a free-standing (100) film of 6 cation layers cut from antipolar orthorhombic (Pbca) HfO2, indexed on a 10.0 × 5.2 × 5.0 Å cell, in-plane lattice relaxed, with areas as cut, bare by r2SCAN+rVV10 (remark: not checked against measurements) → surface energy (mean of both faces) 2.36 J m⁻², E_rel (reference: bulk monoclinic P21/c) 668.5 meV per cation, parent-crystal ΔE vs. bulk monoclinic (P21/c) 24.0 meV per cation, absolute vacuum-level difference between the two surfaces 0.00 eV
free-standing Hf0.5Zr0.5O2 slab (parent phase: monoclinic P21/c, orientation: (010), cation layers: 7), Hf and Zr ordered on alternating planes, unpassivated by one-shot HSE06 on r2SCAN+rVV10 orbitals and geometries (remark: not checked against measurements) → surface energy (mean of both faces) 1.39 J m⁻², E_rel (reference: bulk monoclinic P21/c) 329.0 meV per cation
a free-standing (110) film of 8 cation layers cut from tetragonal (P42/nmc) ZrO2, indexed on a 3.6 × 3.6 × 5.2 Å cell, with 2 H2O taken up on each face per 26 Å² cell by one-shot HSE06 on r2SCAN+rVV10 orbitals and geometries (remark: the same calculation in r2SCAN+rVV10 missed its lab check) → surface energy (mean of both faces, relative to the crystal and free H2O at 0 K) -0.11 J m⁻², integral adsorption energy per H2O, starting from the uncovered film (negative for exothermic uptake) -1.490 eV